Calculated properties

Within DFT-r2SCAN, Pt3Th4La3 [P63mc, no. 186] is found to have a formation energy of -0.80 eV per atom.
Within DFT-PBE, Fe6MgGe4 [R-3m, no. 166] is found to have a net magnetic moment of 0.00 μB per atom.